Calculated properties

H diffusion along the coincidence interface of Cu(111) with Ti(0001), matched at 4:3 surface cells, rotated by 30°, Ti strained by -0.6% and -0.6%
functional: PBEsol
remark: the same calculation in r2SCAN missed its lab check; an idealized interface; the defect probably lies lower away from the interface
energy of interstitial H above the most favourable H configuration there: 0.00 eV

m-HfO$_2$, substitutional zirconium on the hafnium site next to substitutional tantalum on the hafnium site, charge -1, spin 1, about C1 symmetry, nucleus: O with 1 Zr at 2.15 Å, 2 Hf at 2.15 to 2.23 Å and 1 Ta at 2.20 Å, 2.2 Å from the atom with the most spin
functional: HSE06
¹⁷O hyperfine coupling (A$_{xx}$ + A$_{yy}$ + A$_{zz}$)/3: 2.11 MHz
¹⁷O dipolar hyperfine coupling T (A∥ = a$_{iso}$ + 2T): -2.25 MHz
¹⁷O NQCC: -0.99 MHz
quadrupolar asymmetry parameter η$_Q$: 0.17
Voronoi spin population of the atom: 0.083 electrons
site-projected net spin of s character (PAW sphere): -0.001 electrons

hexagonal GaN, substitutional phosphorus on the nitrogen site next to substitutional calcium on the gallium site, net spin 0 μB at charge +1 and 1 μB at charge 0, in a metastable form at charge 0
functional: DD-r²SCAN + one-dimensional multiphonon theory with HSE06 coupling
remark: a lower electronic state was found; the carrier changes its orbital on the way; one vibration describes it poorly; such values missed their lab check badly, and real capture can be far faster
direct MPE hole capture cross section at room temperature (initial charge 0): 1.4e-16 cm²

Al in place of Si at the Pnma-NiSi(010)/TaN(0001) coincidence interface, the latter Ta-terminated and WC-type, one solute atom per 1.42 nm², matched at 5:19 surface cells, rotated by 7.4°, TaN strained by 3.5% and -3%
functional: RPBE
remark: the same calculation in r2SCAN missed its lab check; an idealized interface, with no sites tried inside the TaN; the conductor would break within itself first
change in ideal work of separation per segregant atom, Rice-Wang thermodynamic model, segregant on the TaN fracture surface (negative if embrittling): 0.29 eV

amorphous HfO$_2$/amorphous InGa$_3$Zn$_2$O$_8$ heterostructure, added F atom (bonded to 1 Zn at 2.09 Å and 2 Hf at 2.19 to 2.52 Å; 0.2 Å into the amorphous HfO2 from the interface) at an O vacancy with added 2 F (charge 0; 1.4 Å into the amorphous HfO2 from the interface) in a stack
functional: r²SCAN ΔSCF on HSE06 geometries
remark: atoms' shifts narrowly missed their lab check; one small model of the interface; includes a wider rearrangement of the stack
core-level F 1s binding energy (on a scale that puts the mean O 1s line of the amorphous HfO2 at 531 eV, calibrated to one measured line of each element): 685.55 eV

protonolysis reaction PtF$_6$(g) + HCOOH(g) → Pt(HCOO)F$_5$(g) + HF(g)
functional: transition-state theory with Eckart tunneling on PBE0-D3(BJ)//ωB97X-D3(BJ)
remark: the same calculation in ωB97M-V missed its lab check on rates; overstated, as the saddle lies below the reactants; strong spin-orbit coupling is left out
log₁₀[k$_∞$(100 °C)/(cm³ molec⁻¹ s⁻¹)]: -15.0
log₁₀[k$_∞$(200 °C)/(cm³ molec⁻¹ s⁻¹)]: -14.4
log₁₀[k$_∞$(300 °C)/(cm³ molec⁻¹ s⁻¹)]: -14.0
log₁₀[k$_∞$(400 °C)/(cm³ molec⁻¹ s⁻¹)]: -13.7

bilayer of BiTeBr (Te-Bi-Br from the bottom) sliding from AbC AcB to AbC BaC stacking, sites lettered from the bottom, anions in capitals
functional: LDA
remark: not checked against measurements; the LDA lacks long-range dispersion
areal interlayer binding energy of the AbC BaC stacked bilayer: 10.56 meV/Å^2

PdSi [Pnma], free-standing 0.99 nm diameter [010] nanowire, 18 atoms per repeat, as Pd9Si9
functional: PBEsol + non-self-consistent spin-orbit coupling on rescaled r²SCAN geometries
g(E$_F$), electronic density of states per atom at the Fermi level: 0.338 states/(eV atom)